Simulation summary

compound & system & functional & remark & result \\
\hline
OH-terminated amorphous SiO$_2$ (4.1 OH/nm²) & reaction O-H* + O-Ni(acac)* → (O)2Ni* + Hacac (later ligand exchange; following O-H* + Ni(acac)2 → O-Ni(acac)* + Hacac; the grafted Ni is bonded to one O, one OH and one Si of the surface), A = 1.45 nm² per surface cell & RPBE//r²SCAN+rVV10 & r2SCAN+rVV10 missed its lab check on barriers; a second program differs on some of this step's energies; a spin crossing wasn't calculated; a structure isn't fully relaxed; its electronic state is in doubt; one patch of a glass that a learned potential made; the path ends above the lowest product, and the step's own rise may be far lower & overall barrier (largest rise from any state to a later one, desorption included) 2.08 eV \\
Mo vacancy near the amorphous SiO$_2$/monolayer MoS$_2$ interface & monolayer MoS$_2$ side of interface 1, 3.1 Å in, site with 6 S neighbours & r²SCAN+rVV10 & one site in one model; one charge is only metastable; a broken-symmetry spin state; the same calculation in HSE06 missed its lab check & transition level above valence band of monolayer MoS2 (+1/0) -0.15 eV \\
CH$_3$CH(CH$_2$)CH$_3$(a) → CH$_3$C(CH$_2$)CH$_3$(a) + H(a) on the Al-terminated (100) face of NiAl & - & optB88-vdW//rev-vdW-DF2 & not checked against measurements & reaction energy (each species adsorbed separately) -0.36 eV \\
diffusive transport of hydrogen in the bulk of iridium & - & PBEsol & the same calculation in r2SCAN missed its lab check & activation energy including any defect formation 0.43 eV \\
(0001) face of beta-Si$_3$N$_4$ carrying 6.0 NH$_2$ and 6.0 NH groups per square nanometer & etch step (*N)Si(OH)3 + H2O(g) → *NH + Si(OH)4(g) (H2O breaking the last Si-N back bond, with a neighbouring group of the surface as the proton's relay; once the site has reacted with 2 H2O), simulation cell of 1.50 nm² & rev-vdW-DF2//r²SCAN+rVV10 & r2SCAN+rVV10 missed its lab check on barriers; a lower path may exist & activation barrier (from the adsorbed state) 1.78 eV; transition-state energy (relative to the separated reactants) 1.17 eV; reverse barrier (from the adsorbed products) 2.27 eV \\
amorphous oxide with a metal composition of In:Ga:Zn = 2:1:3 & O atom (bonded to 2 In and 2 Zn at 1.98 to 2.25 Å), quenched structure 7, no defects & r²SCAN with semicore states & such values missed their lab check; a learned potential made the glass & quadrupole coupling C_Q of ¹⁷O 2.38 MHz \\
solid Fe(C5Me5)(C4H4N) (C4H4N has SMILES c1cc[n-]c1) & molecular solid, space group P21/c, 4 f.u. per primitive cell, ordered approximation to the disordered crystal & r²SCAN-D4//rev-vdW-DF2 & the same calculation in rev-vdW-DF2 missed its lab check on differences between like compounds & static sublimation energy (no vibrations) 90.3 kJ/mol; sublimation enthalpy at 298 K 84.6 kJ/mol; D4 dispersion part of the static sublimation energy 59.2 kJ/mol \\
amorphous InZnO_x (In/Zn = 2/1) & O atom (bonded to 4 In; 2.81 Å from the defect) at an O vacancy (charge +2; the missing O was bonded to 3 In; nearest metals In at 2.3 Å, In at 2.3 Å, In at 2.4 Å, Zn at 3.1 Å and In at 3.6 Å) & HSE06 on r²SCAN geometries & such values missed their lab check; a learned potential made the glass & quadrupole coupling C_Q of ¹⁷O 1.68 MHz \\
O adsorbed on clean Ag(100), coverage 6.0 nm⁻² & reaction H2O(g) → O(surface) + H2(g), surface area of 1.33 nm² per cell & r²SCAN+rVV10 & this method missed its lab check & mean reaction energy (from zero up to this coverage) 1.64 eV \\
hydroxyl-covered (0001) facet of hexagonal-phase La$_2$O$_3$ (10.0 OH/nm²) & band of the symmetric La-O stretch of OH bonded to Hf and two La (one mode per cell) at the reacting site after the step O-H* + O-HfCl3* → (O)2HfCl2* + HCl (earlier: HfCl4 binds at O-H and loses Cl as HCl), in-plane cell area of 1.2 nm² & PBEsol & not checked against measurements; one of several forms of this termination; the product may have lower forms; less sure, as it couples to atoms that were held & infrared intensity (per cell, field normal to the surface) 0.1 km/mol \\
amorphous InZnO_x (In/Zn = 5/1) & O atom (bonded to 4 In; 2.87 Å from the defect) at an O vacancy holding one H (charge +1; as H on metal; the missing O was bonded to 1 In and 2 Zn; nearest metals Zn at 1.8 Å, Zn at 1.9 Å, In at 2.0 Å, In at 3.2 Å and In at 3.7 Å) & HSE06 on r²SCAN geometries & such values missed their lab check; a learned potential made the glass & quadrupole coupling C_Q of ¹⁷O 2.29 MHz \\
silicon (100) surface in the 2×1 reconstruction with one iodine atom at each end of every dimer & etch step (*Si)2(*SiI)SiI + H(g) → Si-H-Si, with the radical bridging the two atoms whose bond has parted (H• breaking the Si-Si back bond), simulation cell of 1.18 nm² & r²SCAN+rVV10 & includes the strain of a crowded layer; its k-points omit Γ, so the gap may be too wide & calculated gap of the thin slab with its surface states (before the step) 1.40 eV; calculated gap of the thin slab with its surface states (after the step, with any gaseous product gone) 0.40 eV \\
V_N + O near the Si$_3$N$_4$/Si(001) interface & 2.1 Å into the a-Si$_3$N$_4$ from interface 1 & HSE06 & one site in one model; a lower state of another sort isn't counted; includes a wider rearrangement of the stack; the defect moves or rebonds away from this site; not checked against measurements & passivation reaction energy (negative if exothermic) exchanging atoms with O2 molecules (Fermi level at mid-gap of Si) -5.92 eV; passivation reaction energy (negative if exothermic) from H2O, releasing H2 (Fermi level at mid-gap of Si) -3.31 eV \\
amorphous oxide with a metal composition of In:Ga:Zn = 1:2:1 & O atom (neighbours Ga at 1.88 Å (which has 3 O), Zn at 1.95 Å (5 O), Zn at 2.06 Å (4 O), In at 2.18 Å (6 O); 2.83 Å from the defect) at an O vacancy (charge +1; the missing O was bonded to 3 Ga; nearest metals Ga at 1.8 Å, Ga at 1.9 Å, Ga at 2.2 Å, Zn at 2.8 Å and Ga at 3.5 Å) & LAK on r²SCAN geometries & not checked against measurements; a learned potential made the glass; this form is never the stable one in HSE06 & isotropic ¹⁷O hyperfine coupling -60.3 MHz; principal ¹⁷O hyperfine value (smallest in size) -50.0 MHz; principal ¹⁷O hyperfine value (middle in size) -50.1 MHz; principal ¹⁷O hyperfine value (largest in size) -80.8 MHz \\
gas-phase oxygen transfer TaHCp2 + N2O → TaH(O)Cp2 + N2 & - & transition-state theory with Eckart tunneling on PW6B95-D3(BJ)//ωB97X-D3(BJ) & the same calculation in ωB97M-V missed its lab check on rates; needs a change of spin, so may be far slower; another path, which needs no crossing of spins, may set the rate; overstated, as the saddle lies below the reactants; strong spin-orbit coupling is left out; a far lower saddle may exist & log10 of the rate constant in cm³ molecule⁻¹ s⁻¹ (100 °C, singlet path, high-pressure limit) -12.9; log10 of the rate constant in cm³ molecule⁻¹ s⁻¹ (200 °C, singlet path, high-pressure limit) -13.3; log10 of the rate constant in cm³ molecule⁻¹ s⁻¹ (300 °C, singlet path, high-pressure limit) -13.5; log10 of the rate constant in cm³ molecule⁻¹ s⁻¹ (400 °C, singlet path, high-pressure limit) -13.6 \\
amorphous InGaO_x (In/Ga = 1/5) & Ga atom (bonded to 4 O; 2.99 Å from the defect) at an O vacancy holding one H (charge +1; as H on metal; the missing O was bonded to 4 Ga; nearest metals Ga at 1.9 Å, Ga at 2.1 Å, Ga at 2.5 Å, Ga at 2.7 Å and Ga at 3.0 Å) & LAK on r²SCAN geometries & such values missed their lab check; a learned potential made the glass; the structure isn't a minimum in HSE06; includes a lasting rearrangement of the glass & quadrupole coupling C_Q of ⁷¹Ga 19.4 MHz \\
Ti diffusion along the Σ19 (331)[1-10] symmetric tilt grain boundary in fcc Al & - & RPBE & the same calculation in r2SCAN missed its lab check & energy of the substitutional Ti above the most stable state of Ti there 0.00 eV; energy of the pair of substitutional Ti and a vacancy on Al sites above the most stable state of Ti there 0.45 eV; energy of the Ti interstitial or interstitialcy above the most stable state of Ti there 0.34 eV \\
an adatom of Cl on free-standing monolayer WSe2 (2H) under 2% biaxial compression & - & dielectric-dependent range-separated hybrid r²SCAN & such values missed their lab check & transition level above valence band (0/-1) 1.00 eV; transition level below conduction band (0/-1) 1.67 eV; transition level relative to the vacuum level (0/-1) -4.70 eV \\
amorphous oxide with a metal composition of In:Ga:Zn = 1:3:6 & O atom (bonded to 1 Ga and 3 Zn; 3.64 Å from the defect) at an O vacancy holding one H (charge +1; as H on metal; the missing O was bonded to 1 Ga and 3 Zn; nearest metals Ga at 1.8 Å, Zn at 2.0 Å, Zn at 2.3 Å, Zn at 2.8 Å and Ga at 3.4 Å) & HSE06 on r²SCAN geometries & such values missed their lab check; a learned potential made the glass; the sign means little, as η is near 1 & quadrupole coupling C_Q of ¹⁷O -2.12 MHz \\
rearranged F-bearing amorphous HfO$_2$ surface at an adsorbed HF coverage of 6.7 nm⁻² & surface area of 1.20 nm² per cell & r²SCAN+rVV10 & a rebuilt layer, which a real surface needn't reach; from a provisional projection; one patch of a glass that a learned potential made & mean F-Hf ICOHP (added F bonded to 2 Hf, with at least one of those over 0.6 Å above it) -3.53 eV; mean F-Hf bond order ICOBI (added F bonded to 2 Hf, with at least one of those over 0.6 Å above it) 0.35 \\
TiN(111) with a full monolayer of NH in the next-layer N positions & reaction N-H* + ZnEt2 → N-ZnEt* + C2H6 (first ligand exchange), A = 0.93 nm² per surface cell & RPBE//r²SCAN+rVV10 & not checked against measurements & adsorption energy before reaction (negative if bound) 0.37 eV; reaction energy (from the separated reactants to the separated products) -0.69 eV; reaction energy (from the separated reactants to the adsorbed products, before desorption) -0.46 eV; desorption energy of the gaseous product -0.23 eV \\
the gas-phase ligand exchange WHBr4 + BH3 → WH2Br3 + BH2Br & - & CCSD(T)//ωB97X-D3(BJ) & not checked against measurements; strong spin-orbit coupling is left out & reaction enthalpy at 298 K -9.9 kJ/mol \\
amorphous InGaO_x (In/Ga = 3/1) & In atom (bonded to 4 O and 1 H; to 4 O without the defect; 2.08 Å from the defect) at interstitial H (charge -1; as H on metal; nearest metals In at 2.0 Å, In at 2.1 Å, In at 2.1 Å, In at 2.4 Å and In at 4.0 Å) & r2SCAN & not checked against measurements; a learned potential made the glass; usually not the lowest form at this charge; without the cell's charged background, about 0.2 eV higher per unit of positive charge; with the core hole its sign may differ & initial-state In 1s binding-energy shift (relative to its element's mean in the defect-free film) 0.03 eV; initial-state In 1s binding-energy shift (relative to the same atom without the defect) -0.21 eV \\
Al-doped m-HfO$_2$ (P21/c), 12.5 cat% Al, with 3.12% compensating O vacancies & in-plane cell vectors of the polar phase's (001) plane scaled by 0% biaxial strain, own orientation of lowest energy, one special quasi-random Hf$_{28}$Al$_4$O$_{62}$ cell & HSE06 on r²SCAN+rVV10 geometries & not checked against measurements; a more distorted form of the stress-free polar phase is lower & highest filled level relative to the polar Pca21 film's (aligned at the anions) -0.01 eV; lowest empty level relative to the polar Pca21 film's (aligned at the anions) 0.04 eV \\